DFT results

[r2SCAN] W7Ni8Pd9 [Pmmm]: formation enthalpy = -0.02 eV/atom